First-principles data

HI* → H* + I* on F-precovered Rh(111) (11.9 F/nm²), slab cell with a surface area of 1.01 nm² / harmonic transition-state theory on RPBE//rev-vdW-DF2 (remark: an adsorbed state may be short-lived; no saddle, as the path falls straight to the products; the reactant is unbound in this method, so this means little) / log10 of the forward rate constant in s⁻¹ (200 °C): 12.1 / log10 of the forward rate constant in s⁻¹ (300 °C): 12.1 / log10 of the forward rate constant in s⁻¹ (400 °C): 12.0
monoclinic HfO2 (space group P21/c), Sr on Hf's site next to interstitial Li, charge 0, spin 1/2, about C1 symmetry, nucleus: O with 1 Li at 2.01 Å, 2 Hf at 2.02 to 2.10 Å, 1 O at 2.11 Å and 1 Sr at 2.46 Å, 2.11 Å from the atom with the most spin / DFT-HSE06 (remark: this charge is never the stable one) / net p spin on the atom (in its PAW sphere): 0.370 electrons
solid La(C9H15O2)3(phen) (C9H15O2 has SMILES CC(C)C(=O)C=C([O-])C(C)C), molecular crystal, SG P21/c, 4 f.u./primitive cell, hypothetical packing modeled on the Dy analog / r²SCAN-D4//rev-vdW-DF2 (remark: the same calculation in rev-vdW-DF2 missed its lab check on differences between like compounds) / static sublimation energy (no vibrations): 179.3 kJ/mol / sublimation enthalpy at 298 K (estimated as the static energy minus 2RT): 174.3 kJ/mol / D4 dispersion part of the static sublimation energy: 129.9 kJ/mol
amorphous In-Zn oxide (In:Zn = 1:1), In atom (bonded to 6 O at 2.14 to 2.53 Å), defect-free, quenched sample 7 / LAK on r²SCAN geometries (remark: such values missed their lab check, which had only other elements; a learned potential made the glass) / quadrupole coupling C_Q of ¹¹⁵In: 225 MHz
H$_{2}$O adsorbed on a silicon-terminated Mo$_{3}$Si(110) slab precovered with 17.7 oxygen atoms per nm², slab cell with a surface area of 1.35 nm² / r²SCAN+rVV10//rev-vdW-DF2 (remark: the same calculation in rev-vdW-DF2 missed its lab check on clean surfaces; the surface itself rearranges; the layer rearranges into a lower form than its reference; the layer has a lower arrangement that the search missed; may include a further rebuilding of the surface) / adsorption energy (negative if bound): -1.98 eV
(La, W):Hf$_{0.5}$Zr$_{0.5}$O$_{2}$, antipolar orthorhombic Pbca, La/(all cations) = 6.25%, W/(all cations) = 3.12%, no applied stress, one SQS realization with cell contents Zr$_{15}$Hf$_{14}$La$_{2}$WO$_{64}$ / r²SCAN+rVV10 / effective coordination number of W: 6.5 / mean bond length of W: 1.979 Å / effective coordination number of O: 3.3 / mean bond length of O: 2.138 Å
the aqueous cleavage of the Si-N bond of Si(NH2)2-NH in the ring Si(NH2)2NH(SiH2NH) (a cluster model of silicon nitride) by water (helped by H3PO4), 3 further explicit waters, etchant at 1 mol/L, associative path / r²SCAN-D4/SMD//B3LYP-D4 (remark: this method missed its lab check; ωB97M-V's Si-N barriers are far below those from measured etch rates) / Gibbs energy barrier at 25 °C (largest rise from the reactants or any minimum reached first): 11.6 kJ/mol / log10 of the Eyring rate per bond in s⁻¹ (25 °C, 1 mol/L of etchant): 10.8
alpha-Al$_{2}$O$_{3}$, $\mathrm{Ta_{Al}}$ defect, charge -1, spin 3/2, about C3 symmetry, nucleus: O with 4 Al at 1.85 to 2.00 Å, 3.23 Å from the atom with the most spin, mean of 3 alike / r²SCAN on HSE06 geometries (remark: in a test radical the isotropic part was over 25% off the all-electron value) / isotropic ¹⁷O hyperfine coupling a: -2.19 MHz / axial ¹⁷O hyperfine coupling b (A∥ = a + 2b): -0.56 MHz
amorphous GeSe, reaction Ge-Se + HCl → Ge-Cl + H-Se of one molecule with one Ge-Se bond, at one 2.43 Å bond picked as typical, with the attacked Ge bonded to 2 Se and 1 Ge, and the leaving Se to 2 Ge at an angle of 104° to the bond / rev-vdW-DF2 on r²SCAN+rVV10 geometries (remark: barely checked against measurements; a learned potential made the glass; probably about 0.2 eV too low, to judge by coupled cluster on molecules; the attacked bond doesn't fully break) / transition-state energy (relative to the free gas and the empty glass): 0.84 eV / activation barrier (from the molecule's lowest state beside the bond): 0.59 eV
La-doped HfO2/SiO2 on Si(001), O atom (bonded to 1 P at 1.65 Å and 1 Si at 1.66 Å with an angle of 147°; bonded to the added P; at the Si/SiO2 interface at the channel's lower face) at a Si dangling bond (backed by two Si and one O) with P in place of the Si (charge 0; 0.3 Å into the Si from the Si/SiO2 interface at the channel's lower face) in a stack / r²SCAN ΔSCF on HSE06 geometries (remark: atoms' shifts narrowly missed their lab check; one small model of the interface) / core-level O 1s binding-energy shift (relative to the mean line inside the amorphous SiO2 on the channel's upper face without the defect): -1.08 eV
amorphous In-Ga-O with In:Ga = 3:1, O atom (of a hydroxyl; neighbours In at 2.19 Å (which has 6 O), In at 2.24 Å (6 O), In at 2.48 Å (6 O); H at 0.979 Å; 0.98 Å from the defect) at interstitial H (charge +1; as a hydroxyl; nearest metals In at 2.5 Å, In at 2.7 Å, In at 2.9 Å, In at 3.0 Å and In at 3.1 Å), smeared by 1 eV, energy axis anchored to the peak position measured for ZnO / r²SCAN with half a core hole (remark: such values missed their lab check; a learned potential made the glass) / onset of the O K-edge absorption (where the cross-section reaches 0.25 Mb): 533.00 eV / centroid of the O K-edge absorption (over 528 to 548 eV): 539.72 eV / peak energy of the O K-edge absorption (1st of 3 peaks): 534.9 eV / peak energy of the O K-edge absorption (2nd of 3 peaks): 537.0 eV / peak energy of the O K-edge absorption (3rd of 3 peaks): 540.1 eV
amorphous Ga-Zn oxide (Ga:Zn = 1:5), Zn atom (bonded to 4 O; 2.45 Å from the defect) at interstitial H (charge -1; as a hydroxyl; nearest metals Zn at 2.3 Å, Zn at 2.3 Å, Zn at 2.4 Å, Zn at 2.4 Å and Zn at 2.5 Å) / HSE06 on r²SCAN geometries (remark: such values missed their lab check; a learned potential made the glass; it may ionize in a larger cell; metals trap two of the electrons, and in HSE06 such forms are almost never as stable as charge +1; includes a lasting rearrangement of the glass) / quadrupole coupling C_Q of ⁶⁷Zn: 11.6 MHz
bare AlN(10-10), band of the Al-N stretch of N bonded to Al and two C (one mode per cell) at the reacting site after the step Hf(NMe2)4 → Hf(NMe2)3* + NMe2*, 0.9 nm² cell / DFT-PBEsol (remark: the product may have lower forms) / mean length of the stretching bonds: 1.893 Å
cubic TiN (space group No. 225), (2 2 1) surface plane, unreconstructed step, vicinal (111) with Ti-terminated terraces, lowest-energy edge in PBEsol at midway chemical potentials, least-coordinated atom Ti (3 neighbours), 0.67 extra N atoms per period compared with bulk and terraces / r²SCAN+rVV10 on rescaled PBEsol geometries (remark: not checked against measurements; run without spin, though a magnetic state lies lower) / work function: 4.3 eV; vs experiment: TiN (Fm-3m): work function = 3.75 eV
(001)-oriented polar orthorhombic Hf$_{0.5}$Zr$_{0.5}$O$_{2}$ (space group Pca2_1) between short-circuited tantalum-terminated TaN(111) electrodes, 8 cation planes thick, ordered alloy, rock-salt TaN strained to fit the film, abrupt single-domain model, polarization counted from cubic fluorite, with 1 O removed for each outermost cation at its top interface, polarized toward the top interface, planes counted from the interface that the polarization points away from / r²SCAN+rVV10 (remark: not checked against measurements; an electrode reconstructed) / mean cation Bader charge in cation plane 1: 2.26 e / mean cation Bader charge in cation plane 2: 2.66 e / mean cation Bader charge in cation plane 3: 2.67 e / mean cation Bader charge in cation plane 4: 2.67 e / mean cation Bader charge in cation plane 5: 2.67 e / mean cation Bader charge in cation plane 6: 2.66 e
gaseous Os(cod)(C7H7F) (C7H7F has SMILES Cc1ccc(F)cc1), from the crystal with space group P21/c, 4 formula units per primitive cell, hypothetical packing copied from the Ru analogue, an ordered model of a disordered crystal / rev-vdW-DF2 / dipole moment: 2.91 D / lowest harmonic wavenumber: 41 cm-1 / mean Os-C bond length: 2.212 Å